DFT results

formula, symmetry, system, functional, remark, result, experimental value
CoNiAgIr, Pmm2, -, HSE06, -, net spin moment 1.06 μB/atom, -
CaTl2Cl4, C2/m, -, GGA-PBEsol, -, avg. 1NN shell distance (Cl site) 2.953 angstrom, -
Sc2InAlN4, Pm, -, PBEsol on HSE06 bands+SOC, -, "spherically averaged electron mobility μ_n (300 K) 386.7 cm2/V·s; average in-plane electron mobility at 300 K (strain plane) 336.5 cm2/V·s; electron mobility μ_e normal to the strain plane at 300 K 487.1 cm2/V·s; μ_p at 300 K (isotropic average) 16.51 cm2/V·s; μ_h (strain-plane average, 300 K) 22.35 cm2/V·s; mobility of holes along the normal to the strained plane at T = 300 K 4.832 cm2/V·s", -
Co2Al2Si, P-3m1, [0001] axis strained uniaxially by -1%, vdW-DF3-opt2, -, average volume per atom 12.7 Å³/atom, -
delta-tungsten mononitride, -, sheared by +3.6% between the [1-100] and [11-20] axes, GGA-PBEsol, without LO-TO splitting, highest Γ-point phonon frequency 483 cm⁻¹, -
Ti2HfN3, Immm, -, PET-OMat-S (machine-learned potential), -, bulk elastic modulus 255 GPa, -
Ta5Ag, P2/m, -, BEEF-vdW, -, calculated band gap E_g 0.00 eV, -
LaSc2Ga2, I4/mmm, -, LDA, -, electronic density of states near the Fermi level (within about 0.2 eV) 0.922 states/eV per atom, -
LiYF4, P4/mmm, -, G0W0+BSE, -, E_B of the lowest-lying direct exciton 1.931 eV; excitation energy of the lowest-lying bright excitonic state 9.677 eV; n_BSE(589 nm) 1.530, "LiYF4 (tetragonal, I41/a): refractive index = 1.46 (single crystal, average index)"
Na2YBiO4, P2/m, under 5 GPa, rev-vdW-DF2, -, calculated smallest direct gap 2.515 eV, -
Cu2ZnSnS4 (CZTS), I-42m, [100] axis strained uniaxially by +1.5%, EV93, -, calculated smallest direct gap 0.369 eV, -
CaLaCu2As2, P-3m1, -, r²SCAN, -, frequency of the lowest Γ-point optical mode (negative values denote imaginary frequencies) 88.51 cm⁻¹, -
PdInSb, P4/nmm, -, r²SCAN, -, ΔE_f -0.36 eV per atom, -
Rh2Ga2Ge, P-3m1, -, r²SCAN, -, phonon-limited basal-plane resistivity at 300 K 29.25 micro-ohm cm; 300 K lattice-scattering resistivity along c 47.95 micro-ohm cm; electron-phonon coupling parameter 0.954; conduction-electron mean free path at 300 K 3.223 nm, -
W2C (ditungsten carbide), Pnnm, -, r²SCAN, -, average volume per atom 12.4 Å³/atom, -
HfPdAl2, P4/mmm, using the HfPdGa2 cell parameters, GGA-PBEsol, -, resistivity ρ at 300 K 12.8 micro-ohm cm, -
Mg2Pb3S5, R-3m, [1-100] axis strained uniaxially by +2%, r²SCAN, without LO-TO splitting, highest Γ-point phonon frequency 321 cm⁻¹, -
InGaNAs, Pm, -, GGA-PBEsol, -, S-wave velocity of the polycrystalline material 2.260 km/s; Debye temperature from elastic wave velocities 284.0 K, -
zinc-blende gallium nitride, -, -, HSE06, -, calculated band gap E_g 3.00 eV, band gap = 3.3 eV (cubic)
Y3AlN, Pm-3m, -, vdW-DF3-opt2, -, average volume per atom 21.3 Å³/atom, -
Mo3S3Se2Te, P3m1, [1-100] axis strained uniaxially by +1.6%, GFN1-xTB (tight binding), doubtful: it relaxed to a cell whose proportions differ from the given one's by over 8%, frequency of the lowest Γ-point optical mode (negative values denote imaginary frequencies) 18.29 cm⁻¹, -
TiMo2Ni9, Fmmm, -, GGA-PBEsol, -, calculated band gap E_g 0.00 eV, -
Ru2C, Pnnm, using the Co2C cell parameters, GGA-PBEsol, -, frequency of the lowest Γ-point optical mode (negative values denote imaginary frequencies) 162.5 cm⁻¹, -
Cs3Au2Br, Immm, under 4 GPa, HSE06, -, calculated smallest direct gap 2.196 eV, -
Lu2C3N6, R32, (10-10)-plane biaxial strain: +1.5%, PET-MAD-S 1.6 (machine-learned potential), -, strain energy E_s 3.260 meV per atom; mean in-plane stress (negative in compression) 2.190 GPa, -
Sr2Ga3Al, Cm, -, GGA-PBEsol, -, frequency of the lowest Γ-point optical mode (negative values denote imaginary frequencies) 90.72 cm⁻¹; electron-phonon coupling parameter 0.199; conduction-electron mean free path at 300 K 15.07 nm, -
IrAgCuAl, F-43m, -, HISS, -, electronic density of states near the Fermi level (within about 0.2 eV) 0.269 states/eV per atom; avg. Fermi velocity v_F 9.759 10⁵ m/s, -
HfZrRh6, P4/mmm, -, rev-vdW-DF2, -, calculated band gap E_g 0.00 eV, -
HfMnGe, P-62m, -, vdW-DF-cx, -, net spin moment 0.83 μB/atom, -
FeOsRhGe, F-43m, -, MS-PBEl, -, electronic density of states near the Fermi level (within about 0.2 eV) 0.556 states/eV per atom; avg. Fermi velocity v_F 2.992 10⁵ m/s; degree of spin polarisation around E_F -47.38 %; maximum local spin moment 3.163 μ_B, -
La2H2ClI3, P3m1, -, DD-PBE0, -, calculated band gap E_g 4.76 eV, -
CaAgRhH6, F-43m, -, r²SCAN, -, a-axis lattice constant 7.012 angstrom; ρ 4.950 g/cm3; ⟨d_NN⟩ 1.836 angstrom, -